compound & case & method & remark & Gibbs energy of the reactant complex relative to the separated reactants (25 °C) [kJ/mol] & Gibbs energy of the first transition state relative to the separated reactants (Si-O forms and 2 H transfers, 25 °C) [kJ/mol] & Gibbs energy of the intermediate relative to the separated reactants (adduct, 25 °C) [kJ/mol] & Gibbs energy of the second transition state relative to the separated reactants (Ge-O forms, Si-Ge breaks and O-O breaks, 25 °C) [kJ/mol] & Gibbs energy of the product complex relative to the separated reactants (25 °C) [kJ/mol] \\
\hline
Si(GeH3)(OH)2-GeH3 + CH3C(O)OOH reaction in water (Si-Ge bond oxidation, cluster model of SiGe) & multistep oxidation in 1 M etchant with 3 extra explicit solvent waters & ωB97M-V/C-PCM//B3LYP-D4 & this method missed its lab check & 18.3 & 85.2 & 77.0 & 84.3 & -450.6 \\